Computed values

Q: What does r²SCAN+rVV10 on rescaled r²SCAN geometries give for a Br_{i} center in WN in Pm-3m (Br takes a site of N and pushes that atom out, under 1 bar each of HBr and H2, if no compound forms) (remark: not checked against measurements; the lowest interstitial has a host atom off its site, which may take a high barrier to reach; in the undisturbed crystal it would dissolve less, bind to vacancies much more strongly and perhaps move faster; the small cell strains the interstitial, raising its energy)?
A: The log10 of the bromine solubility (atoms per host atom) at 100 °C is -80.9, the log10 of the bromine solubility (atoms per host atom) at 400 °C is -46.8 and the log10 of the bromine solubility (atoms per host atom) at 800 °C is -31.0.

Q: What does r²SCAN+rVV10 on rescaled r²SCAN geometries give for interstitial Br in TiAl in P4/mmm (under 1 bar each of HBr and H2, if no compound forms) (remark: not checked against measurements; run without spin, though r2SCAN would give the crystal moments)?
A: The log10 of the bromine solubility (atoms per host atom) at 100 °C is -64.0, the log10 of the bromine solubility (atoms per host atom) at 400 °C is -38.0 and the log10 of the bromine solubility (atoms per host atom) at 800 °C is -25.8.

Task: estimate the PBEsol on rescaled r²SCAN geometries result for a Br_{i} center in RuAl in Pm-3m (under 1 bar each of HBr and H2, if no compound forms) (remark: not checked against measurements; the small cell strains the interstitial, raising its energy).
Answer: log10 of the bromine solubility (atoms per host atom) at 100 °C -101.9, log10 of the bromine solubility (atoms per host atom) at 400 °C -58.9 and log10 of the bromine solubility (atoms per host atom) at 800 °C -38.9